First-principles data

r2SCAN gives the metal with the most spin at an O vacancy (charge +1) in low-density a-InGaZnO4 (ρ = 5.24 g/cm³) (remark: not checked against measurements; a learned potential made the glass; this method's Ga and In couplings were 30 to 70% too small in two measured radicals; the isotropic part lacks core polarization; such forms are almost never the stable ones; some sites aren't minima in HSE06) an isotropic ⁶⁹Ga hyperfine coupling (mean over 21 sites where that is Ga) of 1881 MHz, an isotropic ⁶⁹Ga hyperfine coupling (lowest of 21 sites where that is Ga) of 850 MHz, an isotropic ⁶⁹Ga hyperfine coupling (highest of 21 sites where that is Ga) of 3341 MHz and a scatter (1σ) of the isotropic ⁶⁹Ga hyperfine coupling (over 21 sites where that is Ga) of 695 MHz.
HSE06 on r2SCAN geometries predicts that a Ga atom (neighbours O at 1.82, 1.93, 1.95, 1.99 and 2.02 Å; nearest metal Zn at 2.82 Å; 6.59 Å from the defect) at interstitial H (charge 0; as H on metal; nearest metals Ga at 1.8 Å, In at 2.0 Å, Zn at 2.4 Å, In at 2.5 Å and Ga at 2.8 Å) in amorphous 3:2:1 indium-gallium-zinc oxide (remark: a learned potential made the glass; the structure isn't a minimum in HSE06; this method's Ga and In couplings were 30 to 70% too small in two measured radicals; the isotropic part lacks core polarization; this form is never the stable one in HSE06) has a Fermi contact term of the ⁶⁹Ga nucleus of -37.3 MHz, a ⁶⁹Ga hyperfine tensor principal component with the smallest absolute value of -36.6 MHz, an intermediate-magnitude ⁶⁹Ga A-tensor principal component of -37.3 MHz and a ⁶⁹Ga HFC tensor principal value of greatest magnitude of -37.9 MHz.
HSE06 on r2SCAN geometries gives a Ga atom (neighbours O at 1.83, 1.92, 1.92 and 2.12 Å; nearest metal In at 2.94 Å; 1.5 Å from the defect) at an O vacancy (charge +1; the missing O was bonded to 2 Ga and 1 Zn; nearest metals Ga at 1.5 Å, Ga at 1.6 Å, Zn at 3.0 Å, Zn at 3.1 Å and Zn at 3.5 Å) in amorphous 1:3:6 indium-gallium-zinc oxide (remark: not checked against measurements; a learned potential made the glass; this method's Ga and In couplings were 30 to 70% too small in two measured radicals; the isotropic part lacks core polarization; this form is never the stable one in HSE06) a Fermi contact term of the ⁶⁹Ga nucleus of 663 MHz, a ⁶⁹Ga hyperfine tensor principal component with the smallest absolute value of 633 MHz, an intermediate-magnitude ⁶⁹Ga A-tensor principal component of 635 MHz and a ⁶⁹Ga HFC tensor principal value of greatest magnitude of 720 MHz.
HSE06 on r2SCAN geometries predicts that a Ga atom (neighbours O at 1.81, 1.84 and 1.99 Å; nearest metal Zn at 2.68 Å; 1.67 Å from the defect) with the most spin in its sphere at an O vacancy holding one H (charge 0; as H on metal; the missing O was bonded to 3 Ga; nearest metals Ga at 1.7 Å, Ga at 1.9 Å, Ga at 2.1 Å, Zn at 2.6 Å and Zn at 3.4 Å) in amorphous Ga-Zn-O with Ga:Zn = 1:2 (remark: not checked against measurements; a learned potential made the glass; it may ionize in a larger cell; this method's Ga and In couplings were 30 to 70% too small in two measured radicals; the isotropic part lacks core polarization; this form is never the stable one in HSE06) has a Fermi contact term of the ⁶⁹Ga nucleus of 2219 MHz, a ⁶⁹Ga hyperfine tensor principal component with the smallest absolute value of 2145 MHz, an intermediate-magnitude ⁶⁹Ga A-tensor principal component of 2149 MHz and a ⁶⁹Ga HFC tensor principal value of greatest magnitude of 2364 MHz.
LAK on r2SCAN geometries gives a Ga atom (neighbours O at 1.84, 1.88, 1.88 and 1.90 Å; nearest metal Ga at 3.07 Å; 4.72 Å from the defect) at an O vacancy (charge +1; the missing O was bonded to 3 Ga; nearest metals Ga at 1.8 Å, Ga at 2.5 Å, Ga at 2.7 Å, In at 3.0 Å and Ga at 3.3 Å) in amorphous In-Ga-O with In:Ga = 1:1 (remark: not checked against measurements; a learned potential made the glass; it may ionize in a larger cell; the isotropic part lacks core polarization; this form is never the stable one in HSE06) a Fermi contact term of the ⁶⁹Ga nucleus of 149 MHz, a ⁶⁹Ga hyperfine tensor principal component with the smallest absolute value of 146 MHz, an intermediate-magnitude ⁶⁹Ga A-tensor principal component of 146 MHz and a ⁶⁹Ga HFC tensor principal value of greatest magnitude of 157 MHz.
HSE06 on r2SCAN geometries predicts that a Ga atom (neighbours O at 1.85, 1.88, 1.89, 2.07 and 2.10 Å; nearest metal Ga at 3.08 Å; 4.73 Å from the defect) at an O vacancy (charge +1; the missing O was bonded to 1 In and 2 Ga; nearest metals Ga at 1.8 Å, Ga at 1.9 Å, In at 2.7 Å, Zn at 3.4 Å and In at 3.5 Å) in amorphous 1:3:2 indium-gallium-zinc oxide (remark: not checked against measurements; a learned potential made the glass; this method's Ga and In couplings were 30 to 70% too small in two measured radicals; the isotropic part lacks core polarization; this form is never the stable one in HSE06) has a Fermi contact term of the ⁶⁹Ga nucleus of 56.0 MHz, a ⁶⁹Ga hyperfine tensor principal component with the smallest absolute value of 51.8 MHz, an intermediate-magnitude ⁶⁹Ga A-tensor principal component of 52.2 MHz and a ⁶⁹Ga HFC tensor principal value of greatest magnitude of 64.1 MHz.
HSE06 on r2SCAN geometries gives a Ga atom (neighbours O at 1.82, 1.85, 1.86 and 1.93 Å; nearest metal Ga at 2.83 Å; 4.56 Å from the defect) at an O vacancy (charge +1; the missing O was bonded to 2 Ga and 1 Zn; nearest metals Ga at 1.8 Å, Zn at 2.1 Å, Ga at 2.6 Å, Zn at 3.2 Å and Ga at 3.5 Å) in amorphous Ga-Zn-O with Ga:Zn = 1:1 (remark: not checked against measurements; a learned potential made the glass; this method's Ga and In couplings were 30 to 70% too small in two measured radicals; the isotropic part lacks core polarization; this form is never the stable one in HSE06) a Fermi contact term of the ⁶⁹Ga nucleus of 83.8 MHz, a ⁶⁹Ga hyperfine tensor principal component with the smallest absolute value of 80.2 MHz, an intermediate-magnitude ⁶⁹Ga A-tensor principal component of 80.5 MHz and a ⁶⁹Ga HFC tensor principal value of greatest magnitude of 90.7 MHz.
LAK on r2SCAN geometries gives a Ga atom (neighbours O at 1.84, 1.89, 1.91, 1.91 and 2.30 Å; nearest metal Ga at 2.79 Å; 4.67 Å from the defect) at an O vacancy holding one H (charge 0; as H on metal; the missing O was bonded to 3 Ga; nearest metals Ga at 1.7 Å, Ga at 2.0 Å, Ga at 2.2 Å, Ga at 3.0 Å and Ga at 3.4 Å) in Ga2O3 (amorphous) (remark: not checked against measurements; a learned potential made the glass; the isotropic part lacks core polarization; this form is never the stable one in HSE06) a Fermi contact term of the ⁶⁹Ga nucleus of 90.0 MHz, a ⁶⁹Ga hyperfine tensor principal component with the smallest absolute value of 86.0 MHz, an intermediate-magnitude ⁶⁹Ga A-tensor principal component of 86.0 MHz and a ⁶⁹Ga HFC tensor principal value of greatest magnitude of 96.0 MHz.
HSE06 on r2SCAN geometries gives the metal with the most spin at an O vacancy (charge +1) in amorphous 1:1:4 indium-gallium-zinc oxide (remark: not checked against measurements; a learned potential made the glass; this method's Ga and In couplings were 30 to 70% too small in two measured radicals; the isotropic part lacks core polarization; such forms are almost never the stable ones; some sites may ionize in a larger cell) an isotropic ⁶⁹Ga hyperfine coupling (mean over 9 sites where that is Ga) of 1704 MHz, an isotropic ⁶⁹Ga hyperfine coupling (lowest of 9 sites where that is Ga) of 997 MHz, an isotropic ⁶⁹Ga hyperfine coupling (highest of 9 sites where that is Ga) of 2468 MHz and a scatter (1σ) of the isotropic ⁶⁹Ga hyperfine coupling (over 9 sites where that is Ga) of 443 MHz.
r2SCAN gives a Ga atom (neighbours O at 1.79, 1.86, 1.93 and 1.96 Å; nearest metal Ga at 3.11 Å; 3.97 Å from the defect) at an O vacancy holding one H (charge 0; as H on metal; the missing O was bonded to 2 Ga and 2 Zn; nearest metals Zn at 1.7 Å, Ga at 2.1 Å, Zn at 2.4 Å, Ga at 2.5 Å and Ga at 3.5 Å) in amorphous Ga-Zn-O with Ga:Zn = 2:1 (remark: not checked against measurements; a learned potential made the glass; this method's Ga and In couplings were 30 to 70% too small in two measured radicals; the isotropic part lacks core polarization; this form is never the stable one in HSE06) a Fermi contact term of the ⁶⁹Ga nucleus of 104 MHz, a ⁶⁹Ga hyperfine tensor principal component with the smallest absolute value of 100 MHz, an intermediate-magnitude ⁶⁹Ga A-tensor principal component of 101 MHz and a ⁶⁹Ga HFC tensor principal value of greatest magnitude of 111 MHz.
r2SCAN gives a Ga atom (neighbours O at 1.89, 1.90, 1.92, 2.04 and 2.07 Å; nearest metal Ga at 2.93 Å; 4.33 Å from the defect) at an O vacancy (charge +1; the missing O was bonded to 3 Ga; nearest metals Ga at 1.8 Å, Ga at 2.0 Å, Ga at 2.3 Å, Ga at 3.2 Å and Ga at 3.7 Å) in amorphous Ga-Zn-O with Ga:Zn = 5:1 (remark: not checked against measurements; a learned potential made the glass; this method's Ga and In couplings were 30 to 70% too small in two measured radicals; the isotropic part lacks core polarization; this form is never the stable one in HSE06) a Fermi contact term of the ⁶⁹Ga nucleus of 68.3 MHz, a ⁶⁹Ga hyperfine tensor principal component with the smallest absolute value of 66.0 MHz, an intermediate-magnitude ⁶⁹Ga A-tensor principal component of 66.3 MHz and a ⁶⁹Ga HFC tensor principal value of greatest magnitude of 72.7 MHz.
LAK on r2SCAN geometries predicts that a Ga atom (neighbours O at 1.85, 1.86 and 1.87 Å; nearest metal Zn at 3.05 Å; 1.67 Å from the defect) with the most spin in its sphere at an O vacancy (charge +1; the missing O was bonded to 1 Ga and 2 Zn; nearest metals Ga at 1.7 Å, Zn at 1.9 Å, Zn at 2.0 Å, Ga at 3.1 Å and Zn at 3.2 Å) in amorphous Ga-Zn oxide (Ga:Zn = 1:5) (remark: not checked against measurements; a learned potential made the glass; the isotropic part lacks core polarization; this form is never the stable one in HSE06) has a Fermi contact term of the ⁶⁹Ga nucleus of 1407 MHz, a ⁶⁹Ga hyperfine tensor principal component with the smallest absolute value of 1341 MHz, an intermediate-magnitude ⁶⁹Ga A-tensor principal component of 1343 MHz and a ⁶⁹Ga HFC tensor principal value of greatest magnitude of 1537 MHz.